Compound, Case, Functional, Result
the product complex of the gas-phase ligand exchange WH2Br3 + AlH3 → WH3Br2 + AlH2Br, doublet, ωB97X-D3(BJ), Al-Br internuclear distance for the bond formed in going from reactants to products 2.32 Å; Mayer bond order of the Al–Br bond formed in the reaction 0.93
TS of the ligand exchange MoO2(CH3)Br(g) + Al(CH3)3(g) → MoO2(CH3)2(g) + Al(CH3)2Br(g), singlet-state reaction, ωB97X-D3(BJ), bond-forming Al···Br distance 4.03 Å; forming-bond Al-Br Mayer BO 0.00